With r2SCAN, we obtain for Y4N3 [R-3m] (face: (0 1 8), rich: N) a surface energy of the lowest termination of (018) at the N-rich limit of 1.19 J/m² and a work function of the lowest termination of (018) at the N-rich limit of 2.55 eV.